Computed values

With r²SCAN, we obtain for TiVRuAl (space group F-43m) a magnetization M of 0.64 μB/atom.
With r²SCAN+U+rVV10, we obtain for Cs3Cd2MnBr9 (space group P-3m1) a magnetization M of 0.00 μB/atom.
Calculations on Rb3VCl7 (space group P4/mbm) with r²SCAN+U+rVV10 yield a magnetization M of 0.09 μB/atom.
With r²SCAN, we obtain for MoCoSi (space group P2_1/m) a magnetization M of 0.00 μB/atom.
Calculations on KIn2CrCl6 (space group P21/c) with r²SCAN+U+rVV10 yield a magnetization M of 0.30 μB/atom.
Calculations on eta-Zr4Cu2O with r²SCAN yield a magnetization M of 0.18 μB/atom.
Calculations on SrCa2F7 (space group Cm) with r²SCAN yield a magnetization M of 0.10 μB/atom.
Calculations on C10H12Cl4CoN2 (space group P-1) with r²SCAN+rVV10 yield a magnetization M of 0.10 μB/atom.